Formula  Symmetry  Case  Theory  Remark  Result
W diffusion along the coincidence interface of Ru(0001) with N-terminated TiN(111)  -  near-coincidence 16:13 cell, rotated through 13.9°, TiN layer under 0.3% and 0.3% in-plane strain  RPBE  the same calculation in r2SCAN missed its lab check; an idealized interface  E$_{segr}$ vs the solute in its ground-state site in bulk Ru (<0 = bound) -0.86 eV
NaCl-type Al$_{0.75}$Sc$_{0.25}$N with 2.08% Mg and 2.08% Si substitution on the cation sublattice  -  fully relaxed Al$_{34}$Sc$_{12}$SiMgN$_{48}$ supercell, one special quasi-random structure  DFT (r2SCAN)  the same calculation in r2SCAN+rVV10 missed its lab check  energy relative to the wurtzite phase 207.3 meV per formula unit
reactant complex of the gas-phase abstraction Pt(MeCp)(CH3)3 + O → Pt(MeCp)(CH2)(CH3)2 + OH  -  spin triplet  PW6B95-D3(BJ)//ωB97X-D3(BJ)  not checked against measurements  relative enthalpy ΔH at 298 K (isolated reactants taken as zero) -52.0 kJ/mol
a-In$_2$O$_3$  -  In atom (bonded to 6 O; 2.65 Å from the defect) at an O vacancy (charge +2; the missing O was bonded to 4 In; nearest metals In at 2.2 Å, In at 2.6 Å, In at 2.7 Å, In at 2.8 Å and In at 3.6 Å)  HSE06 on r2SCAN geometries  such values missed their lab check, which had only other elements; a learned potential made the glass; includes a lasting rearrangement of the glass  ¹¹⁵In NQCC (C_Q) 185 MHz
added Li atom in a-Ru$_{50}$Zr$_{50}$  -  atom relaxed after insertion at the largest voids, unweighted mean over sites  DFT (r2SCAN)  this method missed its lab check; a learned potential made the glass; single hops understate the barrier to diffusion  lowest hopping barrier (single jump) 0.88 eV
the reaction Co(EtCp)2* → Co(EtCp)* + (EtCp)* on Si-terminated CoSi2(111) precovered with 2.7 N(CH3)2 per nm²  -  1.49 nm² cell  optB88-vdW//rev-vdW-DF2  the same calculation in rev-vdW-DF2 missed its lab check on clean surfaces' barriers  E$_{TS}$ − E$_{IS}$, with the adsorbed reactant as initial state 2.42 eV; transition-state energy relative to the gas-phase reactant 0.77 eV
•Si≡O3 defect near the interface of SiO$_2$ on Si-strained Si$_{0.5}$Ge$_{0.5}$(001)  -  3.6 Å into the amorphous SiO2 from interface 2, total charge 0, reaction: Si-H + HCl → Si-Cl + H2  r2SCAN + transition-state theory with a kT/h prefactor  one path at one site in one model; not checked against measurements  log10 k$_f$ (k$_f$ in s⁻¹, ZPE-corrected) at 125 °C -6.0; log10 k$_f$ (k$_f$ in s⁻¹, ZPE-corrected) at 400 °C 2.0
ZnO in the NaCl (B1) structure containing 41.7% calcium on the metal sites  -  fully relaxed Zn$_{28}$Ca$_{20}$O$_{48}$ supercell, one special quasi-random structure  DFT (r2SCAN)  the same calculation in r2SCAN+rVV10 missed its lab check  energy relative to the wurtzite phase 2.1 meV per formula unit
Zr(CH$_3$) adsorbate on D0₂₃-type ZrAl$_3$(110), Al termination  -  -  rev-vdW-DF2  this method missed its lab check  ΔE$_f$ (vs. Zr(s), CH$_4$(g), H$_2$(g)) 0.47 eV
cubic gallium antimonide  F$\bar{4}$3m, No. 216  [210] tensile deformation with full transverse and shear relaxation  RPBE  -  σ$_{true}$ (tension, ε = 15%) 6.86 GPa; σ$_{true}$ (tension, ε = 17.5%) 7.40 GPa; σ$_{true}$ (tension, ε = 20%) 7.82 GPa; σ$_{true}$ (tension, ε = 22.5%) 8.09 GPa; σ$_{true}$ (tension, ε = 25%) 8.09 GPa; σ$_{true}$ (tension, ε = 27.5%) 7.96 GPa
decomposition of adsorbed Al(C$_2$H$_5$)Cl to adsorbed AlCl and adsorbed C$_2$H$_5$ on Al/Ru-terminated RuAl(110)  -  -  r2SCAN+rVV10//rev-vdW-DF2  the same calculation in rev-vdW-DF2 missed its lab check; an earlier saddle may be higher; the slab's lower magnetic state isn't used  E$_{TS}$ − E$_{IS}$, with the adsorbed reactant as initial state 0.20 eV
Si(100)-(2×1), with one F on each dimer atom  -  etch step (*Si)2(*SiF)SiF → the surface without it + SiF2(g) (SiF2 leaving, with its neighbour's F; biaxially strained by +2%), 1.23 nm² cell  RPBE//r2SCAN+rVV10  not checked against measurements; for the first to leave a perfect terrace  reaction energy, products adsorbed (before desorption) 4.31 eV